DFT results

A Ga atom (bonded to 4 O at 1.82 to 1.88 Å) (the lower in coupling of 2 such) in In-Ga-Zn oxide (amorphous, 1:1:4 metal atomic ratio) (defect-free, quenched sample 4) was studied in r²SCAN (remark: such values missed their lab check; a learned potential made the glass), where its ⁷¹Ga C_Q equals 8.7 MHz and its asymmetry parameter of the nuclear quadrupole interaction equals 0.08.